Computed values

Q: What does PBEsol give for Ge at the coincidence interface of Ru(0001) with β-Si3N4(0001) (solute coverage 1 atom per 1.58 nm², 25:3 coincidence cell, 30° rotation, Si3N4 strained 2.6% and 2.6%) (remark: the same calculation in r2SCAN missed its lab check; an idealized interface, with no sites tried inside the Si3N4; the fracture surfaces are metastable; includes a transfer of charge that parted faces wouldn't have)?
A: The free-surface minus interface segregation energy per solute atom (Rice-Wang, negative = embrittling), with the solute on the Si3N4 fracture surface is 1.13 eV.

Q: What does r2SCAN+rVV10 give for the reaction Hf-O + H2S → Hf-SH + H-O of one molecule with one Hf-O bond in amorphous HfSiO4 (at one 2.06 Å bond picked as typical, with the attacked Hf bonded to 6 O, and the leaving O to 3 Hf at angles of 111° and 115° to the bond, at the transition state) (remark: a learned potential made the glass; other bonds change too; the attacked bond doesn't fully break)?
A: The imaginary-mode wavenumber with the rest of the host held rigid is 621 cm⁻¹, the d(Hf–O) between the attacked and leaving atoms is 2.14 angstrom, the Hf–S distance (attacked atom to the molecule's S) is 3.20 angstrom, the S(molecule)–H(transferred) distance is 1.66 angstrom and the separation between the departing oxygen and the hydrogen being transferred is 1.18 angstrom.

Q: What does PW6B95-D3(BJ)//ωB97X-D3(BJ) give for the reactant complex of the gas-phase addition MoO2(acac)2 + N2H4 → MoO(NH2NH)(acac)2(OH) (singlet; acac: acetylacetonate) (remark: not checked against measurements)?
A: The enthalpy change from the free reactants at 298 K is -32.5 kJ mol⁻¹.

Q: What does rev-vdW-DF2//r2SCAN+rVV10 give for pyridine adsorbed on α-cristobalite SiO2(101) with 4.9 Cl per nm² (non-dissociative adsorption, θ = 0.61 nm⁻²) (remark: not checked against measurements)?
A: The electronic adsorption energy ΔE_ads, exothermic negative is -0.33 eV.

Q: What does CCSD(T)//ωB97X-D3(BJ) give for the gas-phase dissociative electron attachment e⁻ + V(NtBu)H3 → VH3⁻ + NtBu (remark: not checked against measurements; some of this molecule's thresholds have a large triples correction)?
A: The thermochemical onset at 0 K is 3.49 eV.

Task: estimate the r2SCAN+rVV10 result for Ge(100) 2×1 with both atoms of every dimer bearing one H, after 1.6 HF per nm² have adsorbed (in-plane supercell area: 1.28 nm2) (remark: a rebuilt layer, which a real surface needn't reach; this method missed its lab check on level shifts).
Answer: E_HOMO of the slab's top half (vs. vacuum level) -5.25 eV and lowest unoccupied eigenvalue of the upper half of the slab, aligned to the vacuum level -3.69 eV

Task: estimate the harmonic transition-state theory on rev-vdW-DF2 result for the reaction Ru(CH2CHCHCH2)(PhEt)* → Ru(CH2CHCHCH)(PhEt)* + H* on Ru(10-11) (PhEt: ethylbenzene) (remark: this method missed its lab check on barriers; an adsorbate's ring lies on the surface, and has nearly left its metal).
Answer: log10 of the forward rate constant in s⁻¹ at 200 °C 10.6, log10 of the forward rate constant in s⁻¹ at 300 °C 11.0 and log10 of the forward rate constant in s⁻¹ at 400 °C 11.3

Task: estimate the r2SCAN+rVV10 result for a Ru atom (in a molecule with no bond to the surface; bonded to 10 C) of intact adsorbed Ru(EtCp)2 on hydroxyl-covered (0001) face of alpha-Al2O3 bearing 15.3 bridged OH groups per square nanometre (adsorbate coverage of 0.73 per nm²).
Answer: shortest Ru–C bond 2.17 angstrom, longest Ru–C bond length 2.20 angstrom and height above the topmost non-hydrogen atom of the adsorbate-free surface 3.9 angstrom

Q: What does HSE06-D3(BJ)//r2SCAN+rVV10 give for the reaction Hf* + 4 F* + 2 HCOOH(g) → Hf vacancy + HfF2(HCOO)2(g) + 2 HF(g) at a top Hf atom (originally bonded to 6 F) on amorphous HfOF2 (in-plane supercell area: 1.39 nm2) (remark: r2SCAN+rVV10 missed its lab check on which materials etch; one site of one small amorphous model)?
A: The ΔE_rxn per atom removed (overall reaction) is 2.88 eV.

Q: What does rev-vdW-DF2 give for an ordered monolayer of the alkyne C8H6 (R-C≡CH → RCC* + ½ H2, R = phenyl) on bare Ta(110) (3.72 molecules per nm², 2 per cell) (remark: not checked against measurements)?
A: The SAM formation energy per molecule vs the unfunctionalized surface and gas-phase precursor (negative if exothermic) is -4.26 eV, the grafting energy per unit area from the vapour onto the ungrafted surface (negative = favourable) is -15.9 eV/nm² and the φ (uncoated substrate) is 4.99 eV.

Q: What does PBEsol give for the band of the O-C stretch of CH3 bonded to O (one mode per cell) at the reacting site before the step OMe* + H* → MeOH (earlier: MeOH dissociates at a bond to H) on clean Rh(111) (slab model with a cell area of 1.0 nm²) (remark: not checked against measurements)?
A: The I_IR per cell (E ⊥ surface) is 47 km/mol.

Task: estimate the r2SCAN ΔSCF result for a Zn atom (neighbours O at 1.96, 1.99, 1.99 and 2.08 Å; nearest metal Zn at 2.94 Å; 2.26 Å from the defect) at an O vacancy (charge +2; the missing O was bonded to 2 In and 2 Zn; nearest metals In at 2.2 Å, Zn at 2.3 Å, Zn at 2.5 Å, In at 2.7 Å and Zn at 2.9 Å) in amorphous In-Zn oxide (In:Zn = 1:1) (remark: not checked against measurements; a learned potential made the glass; includes a lasting rearrangement of the glass; without the cell's charged background, about 0.2 eV higher per unit of positive charge).
Answer: zinc 2p core-level binding energy minus its mean value in the film without defects 0.39 eV

Q: What does r2SCAN give for a Cd_{Ga}-Fe_{Ga} pair in gallium mononitride (GaN) (charge-state-specific ground-state geometry) (remark: its two charges lie on unlike sites or axes; not checked against measurements)?
A: The transition level ε(0/-1) measured from the VBM is 0.74 eV, the pressure derivative of the (0/-1) level position above the valence-band maximum is 9 meV/GPa and the pressure derivative of the (0/-1) level depth below the conduction-band minimum is 26 meV/GPa.

Q: What does r2SCAN+rVV10 give for HfO2 (polar orthorhombic, No. 29) doped with Si and Sn on 3.12% and 3.12% of the cation sites respectively (zero stress, single Hf30SiSnO64 SQS cell, homogeneous polarization switching with polar and spacer layers interchanged)?
A: The mean anion displacement relative to the cations is 0.510 angstrom and the anion effective charge Z_eff averaged over its displacement is -1.92 e.

Q: What does LAK on r2SCAN geometries give for an O atom (bonded to 2 In and 2 Zn; 2.88 Å from the defect) at an O vacancy holding one H (charge -1; as H on metal; the missing O was bonded to 1 Ga and 2 Zn; nearest metals Ga at 1.6 Å, Zn at 1.7 Å, Zn at 2.3 Å, Zn at 3.1 Å and Zn at 3.2 Å) in a-InGaZnO (In:Ga:Zn = 1:1:4) (remark: such values missed their lab check; a learned potential made the glass; metals trap two of the electrons, and in HSE06 such forms are almost never as stable as charge +1)?
A: The ¹⁷O QCC (C_Q) is 1.26 MHz.

Task: estimate the DD-PBE0 on HSE06 geometries result for a Si_{Y}-H_{i} pair in cubic yttrium sesquioxide (Ia-3) (charge +1, spin 1/2, on the Y site with 6 O at a mean 2.28 Å, about C1 symmetry, nucleus: Si with 3 O at 1.66 to 1.67 Å, part of the defect and with the most spin) (remark: this charge is never the stable one).
Answer: N↑ − N↓ in the atom's Voronoi cell 0.376 electrons

Q: What does r2SCAN give for the Ir-H pair (Ir on Cu's site and interstitial H) in Cu (Fm-3m) (108-site supercell, 1.69 Å apart, sharing 3 host neighbours, H beside 3 Cu) (remark: not checked against measurements)?
A: The E_bind (> 0 attractive, < 0 repulsive) is -0.082 eV.

Task: estimate the one-shot HSE06 on r2SCAN+rVV10 orbitals and geometries result for a slab model of the tetragonal HfO2 (112) surface (P42/nmc, free-standing, 8 cation layers) (ε_∥ = +3% (biaxial), both faces clean, (hkl) in the 3.6 × 3.6 × 5.2 Å setting) (remark: not checked against measurements; it may have no barrier to the lower form; only metastable; the k-mesh can miss a band edge).
Answer: EA (bulk band edge, mean of both faces) 0.76 eV

Task: estimate the LC-ωPBE-D3(BJ)/SMD//B3LYP-D4 result for OH⁻-induced B–O cleavage of the anionic cluster [BF3-OSiH3]⁻ (a borosilicate glass model) in water (3 additional explicit water molecules, 1 M etchant, direct pathway without adduct formation) (remark: this method missed its lab check; the change with temperature is unreliable; continuum solvation is poor at so high a charge).
Answer: log10 of the per-bond transition state theory rate in s⁻¹ at 80 °C in 1 M etchant -19.6

Q: What does r2SCAN-D4/SMD//B3LYP-D4 give for the F⁻-mediated aqueous cleavage, with NH4⁺, of the Si-Si bond of SiH(OH)-Si on a cage edge, in a ten-atom silicon cluster model capped with H mimicking a (100) face (associative mechanism, 3 additional explicit waters, preformed etchant complex at 1 mol/L) (remark: this method missed its lab check; B3LYP-D4 and ωB97M-V disagree, so the saddle may be misplaced)?
A: The overall free-energy barrier ΔG‡ (25 °C, largest climb from the reactants or any earlier minimum) is 49.0 kJ mol⁻¹ and the log₁₀(k_TST/s⁻¹) per bond (25 °C, [preassociated etchant] = 1 M) is 4.2.

Q: What does rev-vdW-DF2 give for the surface reaction SiH2Cl2* → SiHCl2* + H* over MnP-structured RhSi(011), Si-terminated, axes b < a < c, with a preadsorbed F density of 10.1 per nm² (periodic surface cell of 1.58 square nanometres) (remark: this method missed its lab check on clean surfaces' barriers; the layer has a lower arrangement that the search missed; the surface itself rearranges; counts from the reactant's rearranged layer; may include a further rebuilding of the surface; it binds differently on the clean surface)?
A: The transition-state energy relative to that on the clean surface, both referenced to the gas phase is 0.16 eV.

Task: estimate the r2SCAN result for an In atom (neighbours O at 2.06, 2.07, 2.15, 2.27 and 2.36 Å; nearest metal Zn at 3.05 Å; 5.45 Å from the defect) at an O vacancy holding one H (charge 0; as H on metal; the missing O was bonded to 2 In, 1 Ga and 1 Zn; nearest metals In at 2.1 Å, Zn at 2.2 Å, In at 2.3 Å, Ga at 3.2 Å and Ga at 3.4 Å) in amorphous InGaZnO4 cooled from the melt at 270 K/ps (remark: a learned potential made the glass; it may ionize in a larger cell; this form is never the stable one in HSE06).
Answer: site-projected s spin magnetisation (PAW sphere) 0.003 electrons, p-orbital spin population in the atom's PAW sphere 0.001 electrons and net spin of d character in the atom's projector augmented-wave sphere 0.000 electrons

Q: What does r2SCAN give for cleavage fracture on (110) planes in diplatinum silicide (Pt2Si) (I4/mmm) (cleaved between atomic layers 1.39 Å apart, one surface Pt-terminated and the other Si-terminated)?
A: The traction at a rigid opening displacement of 0.15 Å is 19.8 GPa, the traction at a rigid opening displacement of 0.3 Å is 30.3 GPa, the traction at a rigid opening displacement of 0.38 Å is 31.4 GPa, the traction at a rigid opening displacement of 0.45 Å is 31.0 GPa, the traction at a rigid opening displacement of 0.6 Å is 29.1 GPa and the traction at a rigid opening displacement of 0.8 Å is 25.5 GPa.

Q: What does ωB97M-V with measured sublimation enthalpies and rev-vdW-DF2's formation energy of the solid give for the reaction RuCl4(g) + 7/6 Al(CH3)3(g) → RuAl(s) + 1/6 AlCl3(g) + 7/2 CH3Cl(g) (remark: this method missed its lab check)?
A: The ΔH_rxn(298 K) is -3.60 eV.

Q: What does HISS give for an O vacancy near the SiO2 interface on the polar faces of 4H-SiC (model 3) (1.1 Å into a-SiO2 from interface 1, SiO2/4H-SiC(0001) (Si face), 2 Si neighbors) (remark: one site in one model; one charge is only metastable; the same calculation in HSE06 missed its lab check)?
A: The 0/-1 CTL referenced to the 4H-SiC VBM is 3.96 eV.

Task: estimate the r2SCAN result for a Ge_{Zr}-Sr_{Zr} pair in monoclinic zirconium(IV) oxide (P21/c) (net charge -2 e) (remark: such values missed their lab check).
Answer: initial-state O 1s core-level shift ΔE_B with respect to the perfect crystal for the atom at 1.0 Å from the defect centre -0.70 eV, initial-state O 1s core-level shift ΔE_B with respect to the perfect crystal for the atom at 2.1 Å from the defect centre -0.06 eV, initial-state O 1s core-level shift ΔE_B with respect to the perfect crystal for the atom at 2.3 Å from the defect centre -0.06 eV, initial-state O 1s core-level shift ΔE_B with respect to the perfect crystal for the atom at 2.6 Å from the defect centre -0.67 eV, initial-state O 1s core-level shift ΔE_B with respect to the perfect crystal for the atom at 3.1 Å from the defect centre -0.26 eV and initial-state O 1s core-level shift ΔE_B with respect to the perfect crystal for the atom at 3.2 Å from the defect centre -0.54 eV

Q: What does PBEsol on HSE06 geometries give for a Be_{Ga}-Li_{i} pair in beta-gallium sesquioxide (charge +1, spin 1/2, on the Ga site with 4 O at a mean 1.84 Å, about Cs symmetry, nucleus: O with 1 Li at 1.97 Å and 2 Ga at 2.07 to 2.08 Å, with the most spin)?
A: The ¹⁷O isotropic hyperfine coupling constant is -22.1 MHz, the ¹⁷O anisotropic HFCC A_aniso (A∥ = A_iso + 2A_aniso) is -83.0 MHz, the ¹⁷O NQCC is -8.74 MHz and the N↑ − N↓ in the atom's Voronoi cell is 0.562 electrons.

Task: estimate the HSE06 on r2SCAN geometries result for an O atom (bonded to 3 Ga; 3.41 Å from the defect) at an O vacancy (charge 0; the missing O was bonded to 3 Ga; nearest metals Ga at 1.5 Å, Ga at 1.7 Å, Ga at 2.4 Å, Ga at 3.1 Å and Ga at 3.4 Å) in amorphous Ga-Zn oxide (Ga:Zn = 5:1) (remark: such values missed their lab check; a learned potential made the glass).
Answer: ¹⁷O QCC (C_Q) 4.99 MHz

Task: estimate the harmonic transition-state theory on rev-vdW-DF2 result for SiH3N(CH3)2* dissociation to N(CH3)2* and SiH3* on the Si-terminated Mo3Si(110) surface at a precoverage of 16.3 O nm⁻² (periodic surface cell of 1.35 square nanometres) (remark: this method missed its lab check on clean surfaces' barriers; the surface itself rearranges; the layer rearranges into a lower form than its reference; it may split as it lands; the barrier may be too high, as the path starts above the reactants' lowest state; counts from the reactant's rearranged layer; the top may be too high, as its layer is in a higher form than the reactant's; the search may have missed a lower arrangement of the layer; may include a further rebuilding of the surface; may be too fast, as any rise to the separated fragments isn't counted).
Answer: log10 of the forward rate constant in s⁻¹ at 200 °C -12.7, log10 of the forward rate constant in s⁻¹ at 300 °C -8.3 and log10 of the forward rate constant in s⁻¹ at 400 °C -5.2

Task: estimate the LDA result for t-ZrO2 (space group P42/nmc) co-doped with 3.12% Y and 3.12% Gd on cation sites plus 1.56% compensating V_O per O site (cell and ions relaxed to zero stress, single Zr30YGdO63 SQS cell) (remark: not checked against measurements).
Answer: direction-averaged optical permittivity 5.52

Task: estimate the r2SCAN+rVV10 result for the reaction Si-H + HBr → Si-Br + H2 of one molecule with one Si-H bond in amorphous SiC:H with a hydrogen content of 42 at.% (simulation cell Si40C44H60) (at one 1.48 Å bond picked as typical, with the attacked Si bonded to 1 H and 3 C, and the leaving H to 1 Si, in the product) (remark: the glass is a bond-switching model).
Answer: Si–Br distance (attacked atom to the molecule's Br) 2.30 angstrom

Q: What does PBEsol on HSE06 geometries give for S on O's site next to S on O's site in wurtzite ZnO (P63mc) (charge +1, spin 1/2, about Cs symmetry, nucleus: Zn with 3 O at 1.94 to 1.95 Å and 1 S at 2.29 Å, 2.29 Å from the atom with the most spin, mean of 2 alike) (remark: this charge is never the stable one)?
A: The quadrupole coupling constant of ⁶⁷Zn is 16.7 MHz and the N↑ − N↓ in the atom's Voronoi cell is 0.006 electrons.